DFT results

orthorhombic Y2Bi12O26Te6S (space group Fmm2) | HSE | theoretical least direct gap: 2.01 eV
TcMn3B4 (space group Cmc21) | phonons alone in PBEsol, with the spins held in order, at 300 K | phonon-limited resistivity at 300 K: 69.75 μΩ cm | phonon-limited mean free path of electrons at 300 K: 2.5 nm
KMg2BiSe (space group P2/m) | HSE | theoretical band gap: 1.20 eV
hexagonal Cu2Si (space group P6_3/mmc) | r²SCAN | spin polarisation of the current, negative for the minority spin: 0.00 % | lowest plasma frequency of any direction: 6.03 eV | highest plasma frequency of any direction: 7.02 eV | resistivity times mean free path: 10.7 10⁻¹⁶ Ω m² | resistivity times mean free path, along the best axis: 8.7 10⁻¹⁶ Ω m² | resistivity times mean free path, along the worst axis: 12.0 10⁻¹⁶ Ω m²
CaSn4Te5 (space group I4/mmm), (110) surface | r2SCAN+rVV10 | ionization potential: 4.38 eV
monoclinic FeMn8Ge7N16 (space group P2) | r²SCAN | shear modulus: 69 GPa | Young's modulus: 181 GPa
monoclinic Pt3ZnO4 (space group P2/m) | r²SCAN | resistivity at 300 K of a square wire 8 nm wide in r2SCAN: 11.7 μΩ cm
monoclinic TaTiNdO6 (space group C2) | r2SCANh (remark: 4f levels left out) | theoretical band gap with spin-orbit coupling: 4.81 eV
tetragonal BiTlS4 (space group P4/nbm), temperature: 900, bands: hse06, carriers: electrons, doping: 19 | phonons at Γ and the response to a field (r2SCAN+rVV10) | static permittivity, as AMSET was given it: 51.2 | polar phonon's effective energy: 20 meV
BeZnSb4 (space group P41) | r²SCAN | volume: 28.8 Å³/atom
rhombohedral SnDy14CaS24 (space group R3) | r²SCAN | density: 5.31 g/cm³
orthorhombic ScAsS3 (space group Pnma) | r²SCAN | density: 3.39 g/cm³ | energy above competing phases: 68 meV/atom | cohesive energy: 4.27 eV/atom
orthorhombic MoBaO4 (space group Pnma) | r2SCAN+U | theoretical least direct gap: 4.84 eV [experiment: MoBaO4 (scheelite, I41/a): optical gap = 4.5 eV (powder, ball-milled 5 h at 500 rpm, crystallite size 24 nm, UV-Vis absorption)]
TlSe-type InTlSe2, temperature: 600, bands: hse06, carriers: electrons, doping: 19 | phonons at Γ and the response to a field (r2SCAN+rVV10) | static permittivity, as AMSET was given it: 29.1 | polar phonon's effective energy: 12 meV
monoclinic W2TiO8 (space group C2/c) | r2SCANh | static dielectric constant: 18.5
WZ AlAs, temperature: 300 | r²SCAN | lattice thermal conductivity in its best direction at 300 K by the Boltzmann equation in r2SCAN: 86.02 W/(m K) | mean lattice thermal conductivity with one isotope of each element at 300 K by the Boltzmann equation in r2SCAN: 85.52 W/(m K) | share of the heat-carrying phonons' scattering that is by four-phonon collisions at 300 K by the Boltzmann equation in r2SCAN: 19.0 % | free path beyond which half of the heat is carried at 300 K by the Boltzmann equation in r2SCAN: 339.0 nm | lattice thermal conductivity along a at 300 K by the Boltzmann equation in r2SCAN: 86.02 W/(m K) | lattice thermal conductivity along b at 300 K by the Boltzmann equation in r2SCAN: 86.02 W/(m K) [experiment: AlAs (zincblende, F-43m): thermal conductivity = 0.8 W/(cm K), or 80 W/(m K)]
monoclinic Bi2Ge2O7 (space group P2_1/c) | r²SCAN | formation energy: -1.58 eV/atom
TlGeTaO5 (space group C2/c) | r²SCAN | volume: 14.3 Å³/atom
rhombohedral BPO3 (space group R3) | r²SCAN | density: 2.75 g/cm³ | energy above competing phases: 166 meV/atom | cohesive energy: 5.75 eV/atom
monoclinic GeSiB5 (space group C2) | r2SCAN+rVV10 | formation energy: 0.01 eV/atom
rhombohedral Sn5Ba9Br16 (space group R-3m), wavelength: 555, thickness: 200 | r2SCAN, from the optical spectrum | plasma energy of the free electrons: 2.67 eV
tetragonal GaCo3Fe8(113) surface (space group P4/mmm) | r²SCAN | work function: 4.87 eV
monoclinic TiCdSiO5 (space group C2/c) | HSE06+D3 | theoretical band gap: 4.30 eV
orthorhombic WTa2Dy2CaN6 (space group Pnma) | r²SCAN (remark: 4f moments left out) | magnetic moment: 0.00 μB/atom